formula; symmetry; system; method; remark; result
tetragonal ordered CsGeCl1.5Br1.5; P4mm, tetragonal; on the lattice of Cs2Sn2Cl3Br3; vdW-DF-cx; -; calculated minimum direct band gap 1.082 eV
orthorhombic TaTi2VSi4; Pmmm, orthorhombic; -; PBE; -; calculated E_g 0.0 eV
cubic NaPt2; Fd-3m, cubic; on the lattice of NaAg2; PBE; -; "nearest-neighbor distance averaged over all atoms 2.998 Å; avg. NN distance at the Pt site (6 neighbors) 2.835 Å"
monoclinic BeGa2O4; P21/m, monoclinic; +1.2% biaxial strain in the (001) plane; HSE06@PBE; -; calculated E_g 4.3 eV
tetragonal AlNbO4; P-421m, tetragonal; -; PBEsol; -; calculated E_g 2.7 eV
MnP-type NiSi; Pnma, orthorhombic; -; PBEsol; -; N(E) within ~0.2 eV of E_F 0.287 states/eV per atom
tetragonal CSi5N8; I-4, tetragonal; -1.5% uniaxial strain along [001], other dimensions held; HSE06@PBE; -; calculated E_g 3.7 eV
CrMoO6; -; sheet; PBEsol; doubtful; electron affinity χ 7.4 eV
tetragonal YH2F; P4/mmm, tetragonal; -; PBEsol; -; volume per atom 19 Å³ per atom
hexagonal Y2F3Cl3; P-6m2, hexagonal; -; BLYP; doubtful; orientationally averaged effective hole mass (harmonic average) 1.084 m₀
orthorhombic PdNiSi2; Pmn21, orthorhombic; -; SCAN; -; N(E) within ~0.2 eV of E_F 0.276 states/eV per atom
Hf2TiCN2; Imm2; -; PBE; -; "theoretical density 10.87 g/cm^3; nearest-neighbor distance averaged over all atoms 2.216 Å; lattice constant a 3.173 Å; unit-cell edge length b 4.504 Å; cell parameter along the c axis 9.513 Å; avg. NN distance at the Ti site (6 neighbors) 2.233 Å"